{"formula": "SiO₂(101) surface (α-cristobalite) bearing 4.9 OH/nm² as single silanols", "case": "reaction O-H* + O-ZrCl3* → (O)2ZrCl2* + HCl (later ligand exchange; following O-H* + ZrCl4 → O-ZrCl3* + HCl; the grafted Zr is bonded to one O and one OH of the surface), 1.63 nm² simulation cell", "xc": "transition-state theory on rev-vdW-DF2//r2SCAN+rVV10", "remark": "r2SCAN+rVV10 missed its lab check on barriers; the products lie above the transition state", "lg(k/s⁻¹) at 100 °C": 6.5, "lg(k/s⁻¹) at 200 °C": 7.9, "lg(k/s⁻¹) at 300 °C": 8.8, "lg(k/s⁻¹) at 400 °C": 9.4}